Relaxed structures from a DFT study of TiAl (P4/mmm); L10 structure, under a constant hydrostatic tension of 2 GPa, in tension along [001]

They can include metastable forms, forms that only their symmetry keeps from distorting, and reference structures, such as a clean host or a free molecule. Many lattices were held, and may come from another functional.

The crystal (TiAl), relaxed in r2SCAN with the lattice free, under a hydrostatic tension of 2 GPa:
{"group": "P4/mmm", "cell": {"a": 2.827, "c": 4.086}, "sites": [["Al", "1d", 0.5, 0.5, 0.5], ["Ti", "1a", 0, 0, 0]]}

The crystal (TiAl), relaxed in r2SCAN with its tensile strain held at 1% and its other strains free, under a hydrostatic tension of 2 GPa:
{"group": "P4/mmm", "cell": {"a": 2.819, "c": 4.127}, "sites": [["Al", "1d", 0.5, 0.5, 0.5], ["Ti", "1a", 0, 0, 0]]}

The crystal (TiAl), relaxed in r2SCAN with its tensile strain held at 2.5% and its other strains free, under a hydrostatic tension of 2 GPa:
{"group": "P4/mmm", "cell": {"a": 2.806, "c": 4.188}, "sites": [["Al", "1d", 0.5, 0.5, 0.5], ["Ti", "1a", 0, 0, 0]]}

The crystal (TiAl), relaxed in r2SCAN with its tensile strain held at 5% and its other strains free, under a hydrostatic tension of 2 GPa:
{"group": "P4/mmm", "cell": {"a": 2.787, "c": 4.29}, "sites": [["Al", "1d", 0.5, 0.5, 0.5], ["Ti", "1a", 0, 0, 0]]}

The crystal (TiAl), relaxed in r2SCAN with its tensile strain held at 7.5% and its other strains free, under a hydrostatic tension of 2 GPa:
{"group": "P4/mmm", "cell": {"a": 2.769, "c": 4.392}, "sites": [["Al", "1d", 0.5, 0.5, 0.5], ["Ti", "1a", 0, 0, 0]]}

The crystal (TiAl), relaxed in r2SCAN with its tensile strain held at 10% and its other strains free, under a hydrostatic tension of 2 GPa:
{"group": "P4/mmm", "cell": {"a": 2.751, "c": 4.494}, "sites": [["Al", "1d", 0.5, 0.5, 0.5], ["Ti", "1a", 0, 0, 0]]}

The crystal (TiAl), relaxed in r2SCAN with its tensile strain held at 12.5% and its other strains free, under a hydrostatic tension of 2 GPa:
{"group": "P4/mmm", "cell": {"a": 2.735, "c": 4.597}, "sites": [["Al", "1d", 0.5, 0.5, 0.5], ["Ti", "1a", 0, 0, 0]]}

The crystal (TiAl), relaxed in r2SCAN with its tensile strain held at 15% and its other strains free, under a hydrostatic tension of 2 GPa:
{"group": "P4/mmm", "cell": {"a": 2.723, "c": 4.699}, "sites": [["Al", "1d", 0.5, 0.5, 0.5], ["Ti", "1a", 0, 0, 0]]}

The crystal (TiAl), relaxed in r2SCAN with its tensile strain held at 17.5% and its other strains free, under a hydrostatic tension of 2 GPa:
{"group": "P4/mmm", "cell": {"a": 2.715, "c": 4.801}, "sites": [["Al", "1d", 0.5, 0.5, 0.5], ["Ti", "1a", 0, 0, 0]]}

The crystal (TiAl), relaxed in r2SCAN with its tensile strain held at 20% and its other strains free, under a hydrostatic tension of 2 GPa:
{"group": "P4/mmm", "cell": {"a": 2.707, "c": 4.903}, "sites": [["Al", "1d", 0.5, 0.5, 0.5], ["Ti", "1a", 0, 0, 0]]}

The crystal (TiAl), relaxed in r2SCAN with its tensile strain held at 22.5% and its other strains free, under a hydrostatic tension of 2 GPa:
{"group": "P4/mmm", "cell": {"a": 2.701, "c": 5.005}, "sites": [["Al", "1d", 0.5, 0.5, 0.5], ["Ti", "1a", 0, 0, 0]]}

The crystal (TiAl), relaxed in r2SCAN with its tensile strain held at 25% and its other strains free, under a hydrostatic tension of 2 GPa:
{"group": "P4/mmm", "cell": {"a": 2.696, "c": 5.107}, "sites": [["Al", "1d", 0.5, 0.5, 0.5], ["Ti", "1a", 0, 0, 0]]}

The crystal (TiAl), relaxed in r2SCAN with its tensile strain held at 27.5% and its other strains free, under a hydrostatic tension of 2 GPa:
{"group": "P4/mmm", "cell": {"a": 2.691, "c": 5.209}, "sites": [["Al", "1d", 0.5, 0.5, 0.5], ["Ti", "1a", 0, 0, 0]]}

The crystal (TiAl), relaxed in r2SCAN with its tensile strain held at 30% and its other strains free, under a hydrostatic tension of 2 GPa:
{"group": "P4/mmm", "cell": {"a": 2.688, "c": 5.312}, "sites": [["Al", "1d", 0.5, 0.5, 0.5], ["Ti", "1a", 0, 0, 0]]}

The crystal (TiAl), relaxed in r2SCAN with its tensile strain held at 32.5% and its other strains free, under a hydrostatic tension of 2 GPa:
{"group": "P4/mmm", "cell": {"a": 2.684, "c": 5.414}, "sites": [["Al", "1d", 0.5, 0.5, 0.5], ["Ti", "1a", 0, 0, 0]]}

The crystal (TiAl), relaxed in r2SCAN with its tensile strain held at 37.5% and its other strains free, under a hydrostatic tension of 2 GPa:
{"group": "P4/mmm", "cell": {"a": 2.679, "c": 5.618}, "sites": [["Al", "1d", 0.5, 0.5, 0.5], ["Ti", "1a", 0, 0, 0]]}

The crystal (TiAl), relaxed in r2SCAN with its tensile strain held at 40% and its other strains free, under a hydrostatic tension of 2 GPa:
{"group": "P4/mmm", "cell": {"a": 2.676, "c": 5.72}, "sites": [["Al", "1d", 0.5, 0.5, 0.5], ["Ti", "1a", 0, 0, 0]]}

The crystal (TiAl), relaxed in r2SCAN with its tensile strain held at 42.5% and its other strains free, under a hydrostatic tension of 2 GPa:
{"group": "P4/mmm", "cell": {"a": 2.674, "c": 5.822}, "sites": [["Al", "1d", 0.5, 0.5, 0.5], ["Ti", "1a", 0, 0, 0]]}

The crystal (TiAl), relaxed in r2SCAN with its tensile strain held at 35% and its other strains free, under a hydrostatic tension of 2 GPa:
{"group": "P4/mmm", "cell": {"a": 2.681, "c": 5.516}, "sites": [["Al", "1d", 0.5, 0.5, 0.5], ["Ti", "1a", 0, 0, 0]]}

The crystal (TiAl), relaxed in PBEsol with the lattice free, under a hydrostatic tension of 2 GPa:
{"group": "P4/mmm", "cell": {"a": 2.812, "c": 4.063}, "sites": [["Al", "1d", 0.5, 0.5, 0.5], ["Ti", "1a", 0, 0, 0]]}

The crystal (TiAl), relaxed in PBEsol with its tensile strain held at 1% and its other strains free, under a hydrostatic tension of 2 GPa:
{"group": "P4/mmm", "cell": {"a": 2.803, "c": 4.104}, "sites": [["Al", "1d", 0.5, 0.5, 0.5], ["Ti", "1a", 0, 0, 0]]}

The crystal (TiAl), relaxed in PBEsol with its tensile strain held at 2.5% and its other strains free, under a hydrostatic tension of 2 GPa:
{"group": "P4/mmm", "cell": {"a": 2.79, "c": 4.165}, "sites": [["Al", "1d", 0.5, 0.5, 0.5], ["Ti", "1a", 0, 0, 0]]}

The crystal (TiAl), relaxed in PBEsol with its tensile strain held at 5% and its other strains free, under a hydrostatic tension of 2 GPa:
{"group": "P4/mmm", "cell": {"a": 2.769, "c": 4.267}, "sites": [["Al", "1d", 0.5, 0.5, 0.5], ["Ti", "1a", 0, 0, 0]]}

The crystal (TiAl), relaxed in PBEsol with its tensile strain held at 7.5% and its other strains free, under a hydrostatic tension of 2 GPa:
{"group": "P4/mmm", "cell": {"a": 2.75, "c": 4.368}, "sites": [["Al", "1d", 0.5, 0.5, 0.5], ["Ti", "1a", 0, 0, 0]]}

The crystal (TiAl), relaxed in PBEsol with its tensile strain held at 10% and its other strains free, under a hydrostatic tension of 2 GPa:
{"group": "P4/mmm", "cell": {"a": 2.731, "c": 4.47}, "sites": [["Al", "1d", 0.5, 0.5, 0.5], ["Ti", "1a", 0, 0, 0]]}

The crystal (TiAl), relaxed in PBEsol with its tensile strain held at 12.5% and its other strains free, under a hydrostatic tension of 2 GPa:
{"group": "P4/mmm", "cell": {"a": 2.717, "c": 4.571}, "sites": [["Al", "1d", 0.5, 0.5, 0.5], ["Ti", "1a", 0, 0, 0]]}

The crystal (TiAl), relaxed in PBEsol with its tensile strain held at 15% and its other strains free, under a hydrostatic tension of 2 GPa:
{"group": "P4/mmm", "cell": {"a": 2.706, "c": 4.673}, "sites": [["Al", "1d", 0.5, 0.5, 0.5], ["Ti", "1a", 0, 0, 0]]}

The crystal (TiAl), relaxed in PBEsol with its tensile strain held at 17.5% and its other strains free, under a hydrostatic tension of 2 GPa:
{"group": "P4/mmm", "cell": {"a": 2.698, "c": 4.775}, "sites": [["Al", "1d", 0.5, 0.5, 0.5], ["Ti", "1a", 0, 0, 0]]}

The crystal (TiAl), relaxed in PBEsol with its tensile strain held at 20% and its other strains free, under a hydrostatic tension of 2 GPa:
{"group": "P4/mmm", "cell": {"a": 2.69, "c": 4.876}, "sites": [["Al", "1d", 0.5, 0.5, 0.5], ["Ti", "1a", 0, 0, 0]]}

The crystal (TiAl), relaxed in PBEsol with its tensile strain held at 22.5% and its other strains free, under a hydrostatic tension of 2 GPa:
{"group": "P4/mmm", "cell": {"a": 2.684, "c": 4.978}, "sites": [["Al", "1d", 0.5, 0.5, 0.5], ["Ti", "1a", 0, 0, 0]]}

The crystal (TiAl), relaxed in PBEsol with its tensile strain held at 25% and its other strains free, under a hydrostatic tension of 2 GPa:
{"group": "P4/mmm", "cell": {"a": 2.679, "c": 5.079}, "sites": [["Al", "1d", 0.5, 0.5, 0.5], ["Ti", "1a", 0, 0, 0]]}

The crystal (TiAl), relaxed in PBEsol with its tensile strain held at 27.5% and its other strains free, under a hydrostatic tension of 2 GPa:
{"group": "P4/mmm", "cell": {"a": 2.674, "c": 5.181}, "sites": [["Al", "1d", 0.5, 0.5, 0.5], ["Ti", "1a", 0, 0, 0]]}

The crystal (TiAl), relaxed in PBEsol with its tensile strain held at 30% and its other strains free, under a hydrostatic tension of 2 GPa:
{"group": "P4/mmm", "cell": {"a": 2.67, "c": 5.282}, "sites": [["Al", "1d", 0.5, 0.5, 0.5], ["Ti", "1a", 0, 0, 0]]}

The crystal (TiAl), relaxed in PBEsol with its tensile strain held at 32.5% and its other strains free, under a hydrostatic tension of 2 GPa:
{"group": "P4/mmm", "cell": {"a": 2.667, "c": 5.384}, "sites": [["Al", "1d", 0.5, 0.5, 0.5], ["Ti", "1a", 0, 0, 0]]}

The crystal (TiAl), relaxed in PBEsol with its tensile strain held at 37.5% and its other strains free, under a hydrostatic tension of 2 GPa:
{"group": "P4/mmm", "cell": {"a": 2.66, "c": 5.587}, "sites": [["Al", "1d", 0.5, 0.5, 0.5], ["Ti", "1a", 0, 0, 0]]}

The crystal (TiAl), relaxed in PBEsol with its tensile strain held at 40% and its other strains free, under a hydrostatic tension of 2 GPa:
{"group": "P4/mmm", "cell": {"a": 2.657, "c": 5.689}, "sites": [["Al", "1d", 0.5, 0.5, 0.5], ["Ti", "1a", 0, 0, 0]]}

The crystal (TiAl), relaxed in PBEsol with its tensile strain held at 42.5% and its other strains free, under a hydrostatic tension of 2 GPa:
{"group": "P4/mmm", "cell": {"a": 2.654, "c": 5.79}, "sites": [["Al", "1d", 0.5, 0.5, 0.5], ["Ti", "1a", 0, 0, 0]]}

The crystal (TiAl), relaxed in PBEsol with its tensile strain held at 35% and its other strains free, under a hydrostatic tension of 2 GPa:
{"group": "P4/mmm", "cell": {"a": 2.663, "c": 5.486}, "sites": [["Al", "1d", 0.5, 0.5, 0.5], ["Ti", "1a", 0, 0, 0]]}

The crystal (TiAl), relaxed in RPBE with the lattice free, under a hydrostatic tension of 2 GPa:
{"group": "P4/mmm", "cell": {"a": 2.863, "c": 4.131}, "sites": [["Al", "1d", 0.5, 0.5, 0.5], ["Ti", "1a", 0, 0, 0]]}

The crystal (TiAl), relaxed in RPBE with its tensile strain held at 1% and its other strains free, under a hydrostatic tension of 2 GPa:
{"group": "P4/mmm", "cell": {"a": 2.855, "c": 4.172}, "sites": [["Al", "1d", 0.5, 0.5, 0.5], ["Ti", "1a", 0, 0, 0]]}

The crystal (TiAl), relaxed in RPBE with its tensile strain held at 2.5% and its other strains free, under a hydrostatic tension of 2 GPa:
{"group": "P4/mmm", "cell": {"a": 2.842, "c": 4.234}, "sites": [["Al", "1d", 0.5, 0.5, 0.5], ["Ti", "1a", 0, 0, 0]]}

The crystal (TiAl), relaxed in RPBE with its tensile strain held at 5% and its other strains free, under a hydrostatic tension of 2 GPa:
{"group": "P4/mmm", "cell": {"a": 2.822, "c": 4.337}, "sites": [["Al", "1d", 0.5, 0.5, 0.5], ["Ti", "1a", 0, 0, 0]]}

The crystal (TiAl), relaxed in RPBE with its tensile strain held at 7.5% and its other strains free, under a hydrostatic tension of 2 GPa:
{"group": "P4/mmm", "cell": {"a": 2.804, "c": 4.441}, "sites": [["Al", "1d", 0.5, 0.5, 0.5], ["Ti", "1a", 0, 0, 0]]}

The crystal (TiAl), relaxed in RPBE with its tensile strain held at 10% and its other strains free, under a hydrostatic tension of 2 GPa:
{"group": "P4/mmm", "cell": {"a": 2.786, "c": 4.544}, "sites": [["Al", "1d", 0.5, 0.5, 0.5], ["Ti", "1a", 0, 0, 0]]}

The crystal (TiAl), relaxed in RPBE with its tensile strain held at 12.5% and its other strains free, under a hydrostatic tension of 2 GPa:
{"group": "P4/mmm", "cell": {"a": 2.772, "c": 4.647}, "sites": [["Al", "1d", 0.5, 0.5, 0.5], ["Ti", "1a", 0, 0, 0]]}

The crystal (TiAl), relaxed in RPBE with its tensile strain held at 15% and its other strains free, under a hydrostatic tension of 2 GPa:
{"group": "P4/mmm", "cell": {"a": 2.76, "c": 4.75}, "sites": [["Al", "1d", 0.5, 0.5, 0.5], ["Ti", "1a", 0, 0, 0]]}

The crystal (TiAl), relaxed in RPBE with its tensile strain held at 17.5% and its other strains free, under a hydrostatic tension of 2 GPa:
{"group": "P4/mmm", "cell": {"a": 2.752, "c": 4.854}, "sites": [["Al", "1d", 0.5, 0.5, 0.5], ["Ti", "1a", 0, 0, 0]]}

The crystal (TiAl), relaxed in RPBE with its tensile strain held at 20% and its other strains free, under a hydrostatic tension of 2 GPa:
{"group": "P4/mmm", "cell": {"a": 2.745, "c": 4.957}, "sites": [["Al", "1d", 0.5, 0.5, 0.5], ["Ti", "1a", 0, 0, 0]]}

The crystal (TiAl), relaxed in RPBE with its tensile strain held at 22.5% and its other strains free, under a hydrostatic tension of 2 GPa:
{"group": "P4/mmm", "cell": {"a": 2.738, "c": 5.06}, "sites": [["Al", "1d", 0.5, 0.5, 0.5], ["Ti", "1a", 0, 0, 0]]}

The crystal (TiAl), relaxed in RPBE with its tensile strain held at 25% and its other strains free, under a hydrostatic tension of 2 GPa:
{"group": "P4/mmm", "cell": {"a": 2.733, "c": 5.164}, "sites": [["Al", "1d", 0.5, 0.5, 0.5], ["Ti", "1a", 0, 0, 0]]}

The crystal (TiAl), relaxed in RPBE with its tensile strain held at 27.5% and its other strains free, under a hydrostatic tension of 2 GPa:
{"group": "P4/mmm", "cell": {"a": 2.729, "c": 5.267}, "sites": [["Al", "1d", 0.5, 0.5, 0.5], ["Ti", "1a", 0, 0, 0]]}

The crystal (TiAl), relaxed in RPBE with its tensile strain held at 30% and its other strains free, under a hydrostatic tension of 2 GPa:
{"group": "P4/mmm", "cell": {"a": 2.725, "c": 5.37}, "sites": [["Al", "1d", 0.5, 0.5, 0.5], ["Ti", "1a", 0, 0, 0]]}

The crystal (TiAl), relaxed in RPBE with its tensile strain held at 32.5% and its other strains free, under a hydrostatic tension of 2 GPa:
{"group": "P4/mmm", "cell": {"a": 2.721, "c": 5.473}, "sites": [["Al", "1d", 0.5, 0.5, 0.5], ["Ti", "1a", 0, 0, 0]]}

The crystal (TiAl), relaxed in RPBE with its tensile strain held at 37.5% and its other strains free, under a hydrostatic tension of 2 GPa:
{"group": "P4/mmm", "cell": {"a": 2.715, "c": 5.68}, "sites": [["Al", "1d", 0.5, 0.5, 0.5], ["Ti", "1a", 0, 0, 0]]}

The crystal (TiAl), relaxed in RPBE with its tensile strain held at 40% and its other strains free, under a hydrostatic tension of 2 GPa:
{"group": "P4/mmm", "cell": {"a": 2.712, "c": 5.783}, "sites": [["Al", "1d", 0.5, 0.5, 0.5], ["Ti", "1a", 0, 0, 0]]}

The crystal (TiAl), relaxed in RPBE with its tensile strain held at 42.5% and its other strains free, under a hydrostatic tension of 2 GPa:
{"group": "P4/mmm", "cell": {"a": 2.71, "c": 5.886}, "sites": [["Al", "1d", 0.5, 0.5, 0.5], ["Ti", "1a", 0, 0, 0]]}

The crystal (TiAl), relaxed in RPBE with its tensile strain held at 35% and its other strains free, under a hydrostatic tension of 2 GPa:
{"group": "P4/mmm", "cell": {"a": 2.718, "c": 5.577}, "sites": [["Al", "1d", 0.5, 0.5, 0.5], ["Ti", "1a", 0, 0, 0]]}
